DFT results

Calculations on a (0001)-oriented surface of hexagonal Li$_{2}$ZnSi (lithium zinc silicide) (#194) (4.1 Å film) with r²SCAN+D3(BJ) yield a theoretical smallest direct gap of 0.231 eV.
Calculations on monoclinic Y$_{2}$NiSi$_{2}$ (yttrium nickel silicide) (#12) with HSE03 yield a theoretical band gap of 0.00 eV.